1. gaseous Ti(NHMe)(NMe2)3, name: tris(dimethylamido)(methylamido)titanium: ωB97X-D3(BJ) shortest center-to-ligand Ti-N distance 1.889 Å, center-to-ligand d_max(Ti–N) 1.913 Å, smallest nitrogen–titanium–nitrogen angle 106 deg, maximum N-Ti-N angle 112 deg